Crystal & Symmetry & Method & Remark & Highest phonon wavenumber at q = 0 (without LO–TO splitting) [cm^-1] \\
\hline
Zn$_4$FeZr$_5$ & P4/mmm & DFT-PBEsol & without LO-TO splitting & 228 \\
La$_2$OS$_2$ & P4/nmm & rVV10 & without LO-TO splitting & 463 \\
PtFe$_3$ & Immm & EAM (force field) & without LO-TO splitting & 329 \\
Y5BSe4 & I4/m & MACE-MPA-0 (machine-learned potential) & without LO-TO splitting & 425 \\